Simulation summary

With HSE06 ΔSCF on r2SCAN+rVV10 geometries, we obtain for a surface Hf atom (bonded to 5 O and N, and to F of the adsorbate; 1.2 Å below the adsorbate-free surface's top heavy atom) beside reacted HF (split into F (on Hf) and H (on N)) on aminated monoclinic HfO2(001), with 3.8 bridging NH2 and 3.8 bridging OH per nm² (coverage 0.95 per nm²) (remark: its lab check passed, but had no case like this; the surface is metastable, as it has a lower form; other products may be lower; less sure for a transition metal in a compound) a ΔBE(Hf 4f7/2) vs. the substrate peak of 0.08 eV.